Calculated properties

Formula	System	Functional	Remark	E_TS relative to isolated DB⁰ + H2(g) + h⁺ at the Si0.75Ge0.25 VBM [eV]	E_FS relative to isolated DB⁰ + H2(g) + h⁺ at the Si0.75Ge0.25 VBM [eV]
SiO2 on strained Si0.75Ge0.25(001), lattice-matched in-plane to Si	Si dangling bond (backed by two Si and one Ge, a model of the Pb1 centre) near the interface, 1.0 Å into the Si0.75Ge0.25 from interface 1, total charge +1, reaction: Si-H + H in a bond of the channel → bare Si + H2	HSE06	one path at one site in one model; the H2 is bound to the site; this method missed its lab check	0.80	0.31